DFT results

Crystal; Case; Theory; Result
bulk solid Hf(NO3)4; molecular crystal, space group P21/c, 4 formula units per primitive cell, hypothetical packing copied from the Ti analogue; rev-vdW-DF2; "average hafnium–oxygen bond length 2.192 angstrom; shortest non-bonded O...N distance between molecules 2.86 angstrom; smallest intermolecular O–O separation 2.92 angstrom; smallest intermolecular N–N separation 3.71 angstrom; shortest non-bonded Hf...O distance between molecules 4.04 angstrom"
solid Hf(C6H10NO)2(NEt2)2 (C6H10NO has SMILES CN=C(C)C=C(C)[O-]); molecular crystal, space group C2/c, 2 formula units per primitive cell, hypothetical packing copied from the Zr analogue; rev-vdW-DF2; "average hafnium–oxygen bond length 2.060 angstrom; average hafnium–nitrogen bond length 2.210 angstrom; shortest non-bonded C...H distance between molecules 2.76 angstrom; smallest intermolecular H–H separation 2.23 angstrom; smallest intermolecular C–C separation 3.41 angstrom"